DFT results

## TiW2Al6 (C222), P = 9 GPa
r2SCAN meta-GGA results
calculated bandgap energy: 0.0 eV

## USnS (P4/nmm)
HSE06 hybrid DFT results
calculated bandgap energy: 0.0 eV

## Nb8Re (I4/mmm), P = 16 GPa
r²SCAN+rVV10 results
calculated bandgap energy: 0.0 eV

## K4TlInCl6 (C2/m), biaxial ε∥ = +0.5%, (010) plane
HSE06 hybrid DFT results
calculated bandgap energy: 4.3 eV